Calculated properties

AuBaF5 (P-1, No. 2) was studied in HSE06 hybrid DFT, where its calculated band gap equals 3.6 eV. Zn3Rh2Ni (P4/mmm, No. 123) was studied in r2SCAN meta-GGA, where its formation energy from the elements equals -0.4 eV atom⁻¹. Within DSH, Al4PAs2Sb (P-42m, No. 111) (under uniaxial strain of +1.2% in the [110] direction) is found to have a calculated band gap of 1.2 eV. LuLaO3 (P-6m2, No. 187) was studied in SOGGA, where its harmonic mean of the directional hole effective masses equals 1.739 m_e, its VRH shear modulus G equals 39.65 GPa, its E_VRH equals 106.3 GPa, its elastic stiffness c11 equals 144.2 GPa and its elastic stiffness c12 equals 94.68 GPa. MAX-phase InZr2N (under uniaxial strain of -0.75% in the [0001] direction) was studied in DFT (PBEsol) (remark: without LO-TO splitting), where its top zone-centre optical mode equals 527 cm-1. Within DFT (PBEsol), Nb2NaCsO6 (Pm, No. 6) (remark: doubtful: it relaxed to a cell whose proportions differ from the given one's by over 8%) is found to have a total (electronic + ionic) dielectric constant of 33. gamma''-NbNi3 (I4/mmm) (+2% uniaxial strain along [001], other dimensions held) was studied in PET-OMat-S (machine-learned potential) (remark: without LO-TO splitting), where its top zone-centre optical mode equals 226 cm-1. Al4AsS3 (I4/mmm, No. 139) (under uniaxial strain of +2.4% in the [001] direction) was studied in HSE06 hybrid DFT, where its calculated band gap equals 0.0 eV. Within HSE06 hybrid DFT, PbLiP (P4/nmm, No. 129) is found to have a calculated band gap of 0.5 eV. Within DFT-LDA, In2O3 (R-3) (+0.75% shear strain between [11-20] and [1-100]) is found to have an energy relative to the unstrained structure of 0.177 meV/atom and a shear stress component of 0.570 GPa. Within PET-OMAD-S (machine-learned potential), WVSi2C4 (P3m1, No. 156) is found to have an atomic volume of 11 Å³/atom. Within revM06, In2S2Se (Immm, No. 71) is found to have a calculated smallest direct gap of 3.013 eV. Within HSE06 hybrid DFT, HgCdS2 (P3m1) (on the lattice of HgZnS2) is found to have a calculated smallest direct gap of 1.461 eV. RbF2 (I4/mmm) (+2% uniaxial strain along [100]) was studied in MS-PBEl, where its calculated band gap equals 0.0 eV. Within r²SCAN+SOC, CoRuSrAs2 (I-4m2, No. 119) is found to have a density of states N(E) averaged over approximately EF ± 0.2 eV of 0.381 states/eV per atom. MgCdZn2S3Se (Cm) was studied in optB88-vdW, where its formation energy from the elements equals -1.1 eV atom⁻¹. Pt2Rh2V3Ti (Fmmm, No. 69) was studied in r2SCAN meta-GGA, where its mean separation ⟨d⟩ between titanium and its 12 closest neighbors equals 2.705 Å. SrRbSbCl6 (P312, No. 149) was studied in DFT (PBEsol), where its formation energy from the elements equals -1.7 eV atom⁻¹. Within PBEsol+D3(BJ), B2BrI5 (Pm, No. 6) (under 4 GPa) is found to have a calculated band gap of 1.6 eV. InBNAs (R3m) (+1.5% shear strain between [1-100] and [0001]) was studied in HISS (remark: doubtful), where its calculated smallest direct gap equals 0.522 eV. PbSn2Si5 (P-42m, No. 111) (-2.25% [001] uniaxial strain, lateral dimensions fixed) was studied in HSE06 hybrid DFT, where its lowest optical-branch frequency at the BZ center (negative for an imaginary mode) equals 58.45 cm-1. CuHfO3 (R3c) was studied in r2SCAN meta-GGA, where its crystal density equals 8.519 g/cm^3, its mean nearest-neighbour (NN) spacing equals 2.041 Å, its unit-cell edge length a equals 5.219 Å, its cell parameter along the c axis equals 14.38 Å and its ⟨d⟩ from the Cu site to its 3 NNs equals 2.045 Å. SnRh2Cd (Fm-3m, No. 225) was studied in mBEEF, where its atomic volume equals 16 Å³/atom. Zn3BeSe4 (P-43m, No. 215) was studied in r²SCAN+D3(BJ), where its relative permittivity εr (electronic contribution, averaged over directions) equals 6.170, its directionally averaged long-wavelength refractive index equals 2.484 and its optical anisotropy Δn (ne − no) equals 0.000. Within DFT (PBEsol), Sc2CF2 (P-3m1, No. 164) is found to have a lowest optical-branch frequency at the BZ center (negative for an imaginary mode) of 177.9 cm-1, a relative permittivity εr (electronic contribution, averaged over directions) of 7.293, a κl,avg (300 K) of 19.54 W/m·K, a κL (⊥ c, 300 K) of 27.92 W/m·K, a Tr(κL)/3 at 300 K with zero isotopic mass variance of 19.54 W/m·K and a directionally averaged long-wavelength refractive index of 2.701. InKO2 (R-3m, No. 166) (constrained to the KLuO2 lattice) was studied in HSE06 hybrid DFT (remark: without LO-TO splitting), where its top zone-centre optical mode equals 464 cm-1. Co2ZnMnSe4 (P-42m, No. 111) was studied in PBEsol+SOC (remark: doubtful: the cells may be in different spin or electronic states, so their differences needn't come from the stated change), where its density of states N(E) averaged over approximately EF ± 0.4 eV equals 1.181 states/eV per atom and its maximum site-projected spin moment equals 3.468 μ_B. Within HSE06 hybrid DFT, Ga2NaKSi2 (P4mm, No. 99) (remark: doubtful) is found to have a density of states N(E) averaged over approximately EF ± 0.2 eV of 0.077 states/eV per atom. Within MS-PBEl, AlGaZnS2O2 (C2, No. 5) is found to have a CBM effective mass of 0.31 m_e. Within optPBE-vdW, CuTaTi (P4/nmm, No. 129) (constrained to the TiWCu lattice) is found to have a density of states N(E) averaged over approximately EF ± 0.2 eV of 0.911 states/eV per atom. Within EAM (force field), WMoPd4 (P4/mmm) is found to have a lowest optical-branch frequency at the BZ center (negative for an imaginary mode) of 48.02 cm-1. Cd3HgSe2Te2 (Cmm2, No. 35) was studied in r2SCAN meta-GGA, where its compression modulus equals 45 GPa.